M-NdTaO4(010) surface, against: SiC; band alignment (HSE06, as a correction to r²SCAN) (remark: 4f levels left out); electron barrier height Φ_e from cubic SiC calculated with HSE06: 1.83 eV; HSE06 valence band offset (hole barrier) from cubic SiC: 1.60 eV; lowest carrier injection barrier from cubic-phase SiC calculated with HSE06 for the lowest-energy facet: 1.60 eV
orthorhombic ScHfTaO6(010) surface in Pbcn, #60, against: SiC; band alignment (HSE06, as a correction to r²SCAN) (remark: from the mean of two faces 0.5 eV apart; about 0.9 eV less on a face of like energy); electron barrier height Φ_e from cubic SiC calculated with HSE06: 2.03 eV
monoclinic LaTaO4(010) surface in C2/c, #15, against: SiC; band alignment (HSE06, as a correction to r²SCAN); electron barrier height Φ_e from cubic SiC calculated with HSE06: 2.13 eV; HSE06 valence band offset (hole barrier) from cubic SiC: 1.33 eV; lowest carrier injection barrier from cubic-phase SiC calculated with HSE06 for the lowest-energy facet: 1.33 eV